First-principles data

WTe2, Se substituting for Te in a sheet, 4.17% Se
functional: r²SCAN
ionization energy: 4.89 eV